* W18O49 (space group P2/m): PBE+D3 spin magnetic moment of W 0.00 μB
* tungsten tetrachloride (space group C2/m): r²SCANh spin magnetic moment of W 0.00 μB
* monoclinic tungsten dioxide: PBE0 spin magnetic moment of W 0.00 μB
* Td-tungsten telluride: r²SCAN+D3 spin magnetic moment of W 0.00 μB
* W10O29 (space group P2/m): r²SCAN+rVV10 spin magnetic moment of W 0.00 μB